PBEsol predicts that Ba₂SrZr₃O₉ (space group P3m1) (remark: without LO-TO splitting) has a top optical phonon of 800 cm⁻¹. r2SCAN predicts that scandium orthoniobate (space group C2/m) (remark: without LO-TO splitting) has a top optical phonon of 865 cm⁻¹. PBEsol predicts that La₂MgZnN (space group P4/mmm) (at 1.5 GPa) (remark: without LO-TO splitting) has a top optical phonon of 560 cm⁻¹. GAM gives Al₂NP (space group P3m1) (+1.6% biaxial strain in the (11-20) plane) (remark: without LO-TO splitting) a top optical phonon of 602 cm⁻¹.